Simulation summary

With r2SCAN+rVV10//rev-vdW-DF2, we obtain for the reaction Mo(acac)2* → Mo(CH3C(O)CHC(CH2)O)(acac)* + H* on Mo(321) (acac: acetylacetonate) (remark: this method puts whole depositions too far uphill) a ΔEr (each adsorbed species calculated separately) of -0.94 eV. With binary-encounter-Bethe (BEB) theory on Hartree-Fock orbitals with an ωB97M-V threshold, we obtain for gaseous BMeEt (name: ethyl(methyl)boron) (remark: not checked against measurements) a σ_ion (total, electron impact, 50 eV) of 10.2 Å², a σ_ion (total, electron impact, 70 eV) of 10.8 Å², a σ_ion (total, electron impact, 100 eV) of 10.4 Å², a σ_ion (total, electron impact, 200 eV) of 8.07 Å², a σ_ion (total, electron impact, 500 eV) of 4.66 Å² and a σ_ion (total, electron impact, 1000 eV) of 2.81 Å². Calculations on the reaction [C4H9O3P]H* + HfCp(NMe2)3 → [C4H9O3P]Hf(C5H5)(NMe2)2* + HNMe2 (HfCp(NMe2)3 = (cyclopentadienyl)tris(dimethylamido)hafnium) at a full inhibitor layer of butylphosphonic acid (bound by BuPO3H2 → PC4H10O3* + ½ H2; 5.4 per nm²), less one molecule per cell, on pristine Cu(111) (surface cell area 1.48 nm², p = 10 Pa) with transition-state theory on rev-vdW-DF2//r2SCAN+rVV10 (remark: not checked against measurements; from a constrained structure, not a true saddle; the reference layer relaxed to a lower form; with estimated vibrations) yield an Arrhenius activation energy of the reaction from the adsorbed state at 250 °C of 2.02 eV, a log10 of the rate constant from the adsorbed state in s⁻¹ at 250 °C of -6.7, a log10(k_−1/s⁻¹) for the reverse step at 250 °C of 11.2 and a log10 of the reaction probability at 250 °C of -22.2. Calculations on the reaction Mo((CH3)3CNH)(NH)* → Mo((CH3)3CNH)N* + H* on Mo/N-terminated β-Mo2N(001) with harmonic transition-state theory on rev-vdW-DF2 (remark: this method missed its lab check on barriers) yield a log10(kf/s⁻¹) at 200 °C of 1.5, a log10(kf/s⁻¹) at 300 °C of 3.6, a log10(kf/s⁻¹) at 400 °C of 5.0 and a log10(k_rev/s⁻¹) at 300 °C, per site at unit coverages of 3.9. Calculations on the gas-phase dissociative ionization e⁻ + RuCp(CO)2 → Ru(CO)2⁺ + Cp + 2 e⁻ with B2GP-PLYP-D3(BJ)//ωB97X-D3(BJ) (remark: not checked against measurements) yield a 0 K thermochemical limit for the reaction of 11.98 eV. With GGA-PBEsol, we obtain for an adsorbed Pt2 cluster on otherwise adsorbate-free wurtzite ZnO(10-10) (most stable cluster geometry obtained, surface reaction not included) (remark: the same calculation in r2SCAN+rVV10 missed its lab check) a cluster binding energy per atom vs. separated adatoms on the surface (positive = bound) of 0.61 eV, a binding energy of one atom to the rest of the adsorbed cluster, relative to an isolated adatom (positive if bound) of 1.22 eV and an E_form per atom (vs. bulk metal) of 2.65 eV. With r2SCAN+rVV10, we obtain for a surface O atom (bonded to H and Si, and to Hf of the adsorbate; level with the adsorbate-free surface's top heavy atom) beside the adsorbed product of the step Hf-O-H* + SiMe3(NMe2) → Hf-O-SiMe3* + HNMe2 (earlier: HfCl4 binds at O-H and loses Cl as HCl, then H2O replaces the grafted group's Cl with OH, releasing HCl (three times)) on α-cristobalite SiO2(101) with 4.9 single silanols per nm² (coverage 0.61 per nm²) (remark: the product may have lower forms) a bond distance R(O–H) of 0.97 Å, a bond distance R(O–Si) of 1.66 Å and a length of the O-Hf bond to the adsorbed species of 2.40 Å. Calculations on B substituting for Si at the Σ3 (112)[1-10] symmetric tilt grain boundary in fluorite CoSi2 (most stable site, one solute atom per 1.04 nm²) with r²SCAN yield a shortest B-Co distance from the solute of 1.95 Å, a shortest B-Si distance from the solute of 2.30 Å, a B solute charge from Bader analysis of -0.30 e and a Voronoi volume VV of solute B of 10.8 Å^3. With HSE06, we obtain for defect complex of an oxygen vacancy and an added hydrogen atom near the a-Al2O3/a-InGaZnO4 heterointerface (at a depth of 1.2 Å in amorphous Al2O3 from interface 1) (remark: one site in one model; the passivant doesn't stay bonded at the defect; this method missed its lab check) a Fermi contact coupling of 69Ga at the atom carrying the most spin, charge state +2 of 3100.4 MHz. Calculations on the elementary step cyclo[CH(SiI2)CHCHCHCH]* → C5H5* + SiI2* on hexagonal MoSi2(10-11) (Si termination) with harmonic transition-state theory on rev-vdW-DF2 (remark: this method missed its lab check on barriers; the surface itself rearranges) yield a log10(kf/s⁻¹) at 200 °C of 5.2, a log10(kf/s⁻¹) at 300 °C of 6.7, a log10(kf/s⁻¹) at 400 °C of 7.8 and a log10(k_rev/s⁻¹) at 300 °C, per site at unit coverages of 5.0. With PBEsol ΔSCF on r2SCAN+rVV10 geometries, we obtain for bare α-Al2O3(0001) (remark: its calibration, in a metal, may not carry over) an Al 2p3/2 core-level binding energy of an interior atom about 3 Å below the surface (relative to vacuum, calibrated against one experimental peak) of 78.47 eV. Calculations on gaseous FeMe (name: methyliron) with ωB97M-V//ωB97X-D3(BJ) yield an iron 4s content of the orbital vacated by vertical electron removal of 60 %, an iron 3d content of the orbital vacated by vertical electron removal of 38 % and an rms radius of the orbital vacated by ionization without geometry relaxation of 1.5 Å. Calculations on the reaction HCl* → Cl* + H* on Si/Ti-terminated C54-TiSi2(131) (axes a < b < c) with harmonic transition-state theory on RPBE//rev-vdW-DF2 (remark: probably too high; no saddle, as the path falls straight to the products; a reactant or product has no intact minimum) yield a log10(k_rev/s⁻¹) at 300 °C, per site at unit coverages of 1.2. Calculations on 4H-SiC (space group P6₃mc) with 0.781% of the Si atoms replaced by Sn (3.8×10²⁰ cm⁻³) (charge-neutral periodic doping, hexagonal site bonded to 4 carbon atoms, cell fixed to the undoped r2SCAN lattice, dopant site symmetry 3m, no spin-orbit interaction) with LAK on r2SCAN geometries (remark: not checked against measurements) yield a calculated band gap Eg of the undoped host of 3.008 eV. Calculations on MoO2Cl2 adsorbed on hydroxylated monoclinic HfO2(-111), with 2.3 terminal OH, 2.3 bridging OH and 2.3 H2O per nm² (coverage 0.76 per nm², intact) with r2SCAN+rVV10 (remark: a bond of the surface opens) yield an E_def,surf of 1.74 eV, an adsorbate distortion energy of 2.23 eV, an adsorbate-surface interaction energy relative to the deformed fragments of -6.28 eV, a non-local van der Waals contribution to the adsorption energy of -0.57 eV, an adsorption-induced change in zero-point energy of 0.03 eV and a highest harmonic ν̃ of the adsorbate of 996 cm-1. Calculations on a Ga atom (neighbours O at 1.81, 1.81, 1.85 and 1.94 Å; nearest metal Ga at 2.99 Å; 1.97 Å from the defect) at an O vacancy (charge +2; the missing O was bonded to 2 In and 1 Ga; nearest metals Ga at 2.0 Å, Ga at 2.4 Å, In at 2.4 Å, In at 3.0 Å and Ga at 3.0 Å) in amorphous In-Ga-Zn-O (In:Ga:Zn = 1:3:2) with LAK on r2SCAN geometries (remark: such values missed their lab check; a learned potential made the glass; includes a lasting rearrangement of the glass) yield a C_Q(⁷¹Ga) of 18.7 MHz and a ηQ of 0.33.